{"formula": "BiTaSe4", "case": "sheet", "xc": "HSEsol", "remark": "doubtful: the step to a band edge, which was taken from another method's bands, may not hold here", "work function [eV]": 5.50}
{"formula": "YbMg2Sb2 (0001)", "sg": "P-3m1", "case": "14.8 Å film", "xc": "MACE-MPA-0+D3(BJ) (machine-learned potential)", "surface energy [J/m²]": 0.82}
{"formula": "InSb", "case": "(110)-oriented slab, about 11 Å thick, with Bi for the outermost Sb", "xc": "r2SCAN", "ionization potential [eV]": 4.31}
{"formula": "ordered Ge0.25Si0.75", "sg": "P-4m2", "case": "neutral O interstitial, 32-atom cell, Ge-rich", "xc": "r2SCAN", "remark": "doubtful: it includes the strain energy of another functional's geometry", "formation energy [eV]": -2.77}
{"formula": "Hf2TiS6", "sg": "C2/m", "xc": "r2SCAN+D3(BJ)", "lattice constant a [Å]": 13.14, "lattice constant b [Å]": 3.557, "lattice constant c [Å]": 8.451, "density [g/cm³]": 5.209, "mean distance to the nearest neighbour [Å]": 2.473, "β of the conventional cell [°]": 105.4}
{"formula": "PtNiSi2", "case": "(010)-oriented slab, about 12 Å thick (on the ordered crystal's own axes), with Pd for the outermost Pt", "xc": "PBE", "density of states within about 0.2 eV of the Fermi level [states/eV per atom]": 0.482}
{"formula": "CaLi2", "sg": "I4_1/amd", "xc": "PBEsol", "lattice constant a [Å]": 6.136, "lattice constant c [Å]": 8.676}
{"formula": "In2AsSb", "sg": "P3m1", "case": "(11-20) surface, 4.5 Å film", "xc": "LDA", "remark": "doubtful: it includes the strain energy of another functional's geometry", "surface energy [J/m²]": 0.42}
{"formula": "TaMoC2", "sg": "P-6m2", "case": "Nb at the Ta position, 11.1% Nb", "xc": "PBE", "density of states within about 0.4 eV of the Fermi level [states/eV per atom]": 0.507}
{"formula": "Ir3CoCu2Al6", "sg": "Amm2", "case": "Ru at the Ir position (next to 8 Al, 4 Cu and 2 Ir), 16.7% Ru", "xc": "PBEsol", "density of states within about 0.4 eV of the Fermi level [states/eV per atom]": 0.353}
{"formula": "PtPd5Si3 (010)", "sg": "Amm2", "case": "5.6 Å film", "xc": "r2SCAN", "theoretical band gap [eV]": 0.00}
{"formula": "Ca2AgZn (010)", "sg": "Amm2", "case": "6.1 Å film", "xc": "PBE", "theoretical band gap [eV]": 0.00}